Computed values

[PET-OMAD-S (machine-learned potential)] Mg-Rh-Pd-Zn compound MgRhPdZn (F-43m), (110) surface plane, 6.4 Å film: surface energy = 1.54 J/m²
[HSE06] AsHfPZr(11-20) slab (P-6m2), 3.7 Å film (remark: doubtful: it includes the strain energy of another functional's geometry): surface energy = 1.33 J/m²
[r²SCAN+SOC] yttrium copper silicide YCuSi (P-6m2), (11-20) surface plane, 12.2 Å film (remark: doubtful: it includes the strain energy of another functional's geometry): surface energy = 1.69 J/m²
[LDA] Ti2Te3 (C2/m), (100) surface, 6.0 Å film (remark: doubtful: it includes the strain energy of another functional's geometry): surface energy = 0.28 J/m²
[vdW-DF-C09] rhenium chromium oxide ReCr2O6 (P4_2/mnm), (100) surface plane, 9.0 Å film (remark: doubtful: it includes the strain energy of another functional's geometry): surface energy = 1.87 J/m²
[optB88-vdW] NbPd2 (I4/mmm), (110) surface, 11.8 Å film (remark: doubtful: it includes the strain energy of another functional's geometry): surface energy = 1.88 J/m²
[PBEsol] La6PS5 (C2/m), (010) surface, 6.2 Å film: surface energy = 1.05 J/m²
[SevenNet-0 (machine-learned potential)] platinum palladium germanide Pt2PdGe4 (R-3m), (11-20) surface plane, 9.9 Å film: surface energy = 0.59 J/m²
[HSEsol] hafnium nickel silicide Hf2NiSi2 (C2/m), (010) surface plane, 7.7 Å film (remark: doubtful: it includes the strain energy of another functional's geometry): surface energy = 2.75 J/m²
[r2SCAN] TiNi3 (I4/mmm), (100) surface, 3.5 Å film: surface energy = 2.61 J/m²
[r²SCAN+D3(BJ)] Mg3Pt7 (C2/m), (100) surface, 20.8 Å film: surface energy = 2.00 J/m²
[PBEsol] potassium sodium ruthenium oxide KNaRu2O6 (C2/c), (001) surface plane, 6.8 Å film (remark: not the ground state): surface energy = 0.38 J/m²
[r2SCAN] CdS2Te3Zn4(11-20) slab (R3m), 8.3 Å film: surface energy = 0.29 J/m²
[r2SCAN] Hg2S3SeZn2(010) slab (Cm), 8.0 Å film: surface energy = 0.28 J/m²
[BLYP+U] bismuth vanadium oxide BiVO4 (C2), (100) surface plane, 12.6 Å film (remark: doubtful: it includes the strain energy of another functional's geometry): surface energy = 0.20 J/m²
[PBEsol] hafnium nitride Hf3N (P6_322), (11-20) surface plane, 8.3 Å film: surface energy = 2.78 J/m²
[r2SCAN] AgAs3Ge2(010) slab (Cc), 18.3 Å film: surface energy = 0.59 J/m²
[WC] Mg-Rh compound Mg2Rh (Cmcm), (110) surface plane, 12.4 Å film (remark: doubtful: it includes the strain energy of another functional's geometry): surface energy = 1.58 J/m²
[vdW-DF2] iridium silicide Ir3Si (I4/mcm), (101) surface plane, 8.7 Å film (remark: doubtful: it includes the strain energy of another functional's geometry): surface energy = 1.72 J/m²
[PET-OMat-S (machine-learned potential)] Ta-Ni-Ga compound TaNi4Ga (C2/m), (010) surface plane, 15.5 Å film: surface energy = 2.16 J/m²
[r2SCAN] La-Pd-Zn compound La2Pd6Zn (P-3m1), (10-11) surface plane, 7.6 Å film: surface energy = 1.30 J/m²
[HSE06] BaIrNiAs2 (I-4m2), (100) surface, 10.0 Å film (remark: doubtful: it includes the strain energy of another functional's geometry): surface energy = 0.61 J/m²
[PBEsol] La-Y-Au compound LaYAu4 (P4/mmm), (101) surface plane, 10.4 Å film: surface energy = 1.25 J/m²
[r2SCAN] cerium silver arsenide CeAgAs2 (P4/nmm), (100) surface plane, 6.1 Å film (remark: doubtful: it includes the strain energy of another functional's geometry): surface energy = 1.28 J/m²
[r2SCAN] Sr2PdIn2Sn4 (I4/mmm), (101) surface, 11.4 Å film: surface energy = 0.52 J/m²
[SevenNet-0 (machine-learned potential)] BrK3O(101) slab (P4/mbm), 10.6 Å film: surface energy = 0.21 J/m²
[BEEF-vdW] scandium indium bismuth nitride Sc4InBiN2 (P-6m2), (11-20) surface plane, 8.2 Å film (remark: doubtful: it includes the strain energy of another functional's geometry): surface energy = 1.17 J/m²
[PBEsol] SrTiO3 (P21/m), (010) surface, 3.8 Å film: surface energy = 0.72 J/m²
[AM05] Y-Pd-Zn compound Y3Pd2Zn (P-3m1), (10-10) surface plane, 12.8 Å film (remark: doubtful: it includes the strain energy of another functional's geometry): surface energy = 1.36 J/m²
[HSE06] zirconium germanide Zr2Ge (I4/mmm), (100) surface plane, 3.9 Å film (remark: doubtful: it includes the strain energy of another functional's geometry): surface energy = 1.86 J/m²
[HSEsol] Sc-Zr-Ag compound Sc4ZrAg (P4/mmm), (110) surface plane, 9.0 Å film (remark: doubtful: it includes the strain energy of another functional's geometry): surface energy = 1.26 J/m²
[HSE06] Cs2AgAuCl6 (I4/mmm), (100) surface, 7.2 Å film: surface energy = 0.09 J/m²